DFT results

When Ti on Si's site in 21R-SiC (R3m) (site 3a at 0 0 0.62, in the growth that favours it most) is calculated with r2SCAN with HSE06 band edges, the defect formation energy E^f for a mid-gap Fermi level is 2.23 eV.

When the point defect V_{S} in SnMgAg2S4 (No. 111) (under the most favorable growth conditions for the defect) is calculated with r2SCAN with HSE06 band edges, the defect formation energy E^f for a mid-gap Fermi level is 1.68 eV.

We ran r2SCAN+rVV10 with HSE06 band edges on W vacancy in WSeS (P-6m2) (site 1d at 1/3 2/3 0.5, in the growth that favours it most) and found that its defect formation energy E^f for a mid-gap Fermi level is 3.52 eV.

When the point defect H_{i} in Sc2MgSe4 spinel (under the most favorable growth conditions for the defect) is calculated with r2SCAN with HSE06 band edges, the defect formation energy E^f for a mid-gap Fermi level is 1.63 eV.

When the point defect Al_{Sn} in SnZnCu2S4 (No. 31) (under the most favorable growth conditions for the defect) is calculated with r2SCAN with HSE06 band edges, the defect formation energy E^f for a mid-gap Fermi level is 0.27 eV.

We ran r2SCAN with HSE06 band edges on the point defect N_{S} in Rh2BaGe4S6 (No. 61) (8c position, (x, y, z) = (0.01, 0.11, 0.96), growth chemical potentials minimizing the defect's E_form) (remark: further charges may be stable) and found that its defect formation energy E^f for a mid-gap Fermi level is 1.81 eV.

We ran r2SCAN with HSE06 band edges on the point defect V_{Ga} in GaMg2SbN4 (No. 31) (μ_i fixed by the host's decomposition phases) (remark: further charges may be stable) and found that its defect formation energy E^f for a mid-gap Fermi level is 4.69 eV.

We ran r2SCAN+rVV10 with HSE06 band edges on B on Si's site in Al2SiTe (I-42d) (in the growth that favours it most) and found that its defect formation energy E^f for a mid-gap Fermi level is 0.82 eV.

When Tb on Cd's site in Cd5OS4 (I-4m2) (site 4e at 0 0 0.22, in the growth that favours it most) is calculated with r2SCAN with HSE06 band edges, the defect formation energy E^f for a mid-gap Fermi level is 0.68 eV.

When Br on Se's site in AgScP2Se6 (P-31c) (in the growth that favours it most) is calculated with r2SCAN+rVV10 with HSE06 band edges, the defect formation energy E^f for a mid-gap Fermi level is 1.13 eV.

We ran r2SCAN with HSE06 band edges on interstitial H in Lu2O3 (Ia-3) (in the growth that favours it most) and found that its defect formation energy E^f for a mid-gap Fermi level is 1.01 eV.

When Si vacancy in PtSiSb (Pbca) (in the growth that favours it most) is calculated with r2SCAN with HSE06 band edges, the defect formation energy E^f for a mid-gap Fermi level is 2.42 eV.

When the point defect Ni_{Ga} in ZB GaAs (under the most favorable growth conditions for the defect) is calculated with r2SCAN with HSE06 band edges, the defect formation energy E^f for a mid-gap Fermi level is 1.11 eV.

We ran r2SCAN+rVV10 with HSE06 band edges on P vacancy in Ca6Sb2AsP (P21/c) (in the growth that favours it most) (remark: further charges may be stable) and found that its defect formation energy E^f for a mid-gap Fermi level is 1.59 eV.

We ran r2SCAN+rVV10 with HSE06 band edges on the point defect Fe_{Zn} in chalcopyrite ZnSiSb2 (under the most favorable growth conditions for the defect) and found that its defect formation energy E^f for a mid-gap Fermi level is 1.96 eV.

When the point defect F_{Se} in Zn2HgMgSe4 (No. 121) (under the most favorable growth conditions for the defect) is calculated with r2SCAN+rVV10 with HSE06 band edges, the defect formation energy E^f for a mid-gap Fermi level is 1.89 eV.